DFT results

Calculations on Y₂MgAl in Fm3̄m with r2SCAN yield a 11 component of the elastic stiffness tensor in Voigt notation of 82.7 GPa, a 12 component of the elastic stiffness tensor in Voigt notation of 43.9 GPa and a 44 component of the elastic stiffness tensor in Voigt notation of 63.5 GPa.
With r2SCAN, we obtain for tetragonal TiIr a 11 component of the elastic stiffness tensor in Voigt notation of 416 GPa, a 12 component of the elastic stiffness tensor in Voigt notation of 142 GPa, a 13 component of the elastic stiffness tensor in Voigt notation of 182 GPa, a 33 component of the elastic stiffness tensor in Voigt notation of 369 GPa, a 44 component of the elastic stiffness tensor in Voigt notation of 82.6 GPa and a 66 component of the elastic stiffness tensor in Voigt notation of 67.6 GPa.
Calculations on Sr2ScRuO6 in C2/m with r2SCAN yield a 46 component of the elastic stiffness tensor in Voigt notation of 3.5 GPa.
With r²SCAN+rVV10, we obtain for AuAlTe₂ in Pccm a 44 component of the elastic stiffness tensor in Voigt notation of 6.7 GPa, a 55 component of the elastic stiffness tensor in Voigt notation of 17.9 GPa and a 66 component of the elastic stiffness tensor in Voigt notation of 16.0 GPa.
Calculations on Ba2Ag2CuZnF14 in C2/c with r2SCAN yield a 11 component of the elastic stiffness tensor in Voigt notation of 86.4 GPa, a 12 component of the elastic stiffness tensor in Voigt notation of 52.2 GPa, a 13 component of the elastic stiffness tensor in Voigt notation of 38.1 GPa, a 22 component of the elastic stiffness tensor in Voigt notation of 109 GPa, a 23 component of the elastic stiffness tensor in Voigt notation of 53.0 GPa and a 33 component of the elastic stiffness tensor in Voigt notation of 91.1 GPa.
Calculations on Ca₃Mg₂Cu₄ in C2/m with r2SCAN yield a 11 component of the elastic stiffness tensor in Voigt notation of 60.2 GPa, a 12 component of the elastic stiffness tensor in Voigt notation of 33.5 GPa, a 13 component of the elastic stiffness tensor in Voigt notation of 27.6 GPa, a 22 component of the elastic stiffness tensor in Voigt notation of 73.9 GPa, a 23 component of the elastic stiffness tensor in Voigt notation of 48.6 GPa and a 33 component of the elastic stiffness tensor in Voigt notation of 61.9 GPa.
Calculations on Mg₃Pd₄Al in I4/mmm with r2SCAN yield a 11 component of the elastic stiffness tensor in Voigt notation of 187 GPa, a 12 component of the elastic stiffness tensor in Voigt notation of 57.2 GPa, a 13 component of the elastic stiffness tensor in Voigt notation of 110 GPa, a 33 component of the elastic stiffness tensor in Voigt notation of 127 GPa, a 44 component of the elastic stiffness tensor in Voigt notation of 69.2 GPa and a 66 component of the elastic stiffness tensor in Voigt notation of 11.9 GPa.
With r²SCAN+rVV10, we obtain for La₃BiSe₂ in P3̄m1 a 11 component of the elastic stiffness tensor in Voigt notation of 112 GPa, a 12 component of the elastic stiffness tensor in Voigt notation of 36.5 GPa, a 13 component of the elastic stiffness tensor in Voigt notation of 53.0 GPa, a 33 component of the elastic stiffness tensor in Voigt notation of 93.1 GPa, a 44 component of the elastic stiffness tensor in Voigt notation of 56.0 GPa and a 14 component of the elastic stiffness tensor in Voigt notation of 25.0 GPa.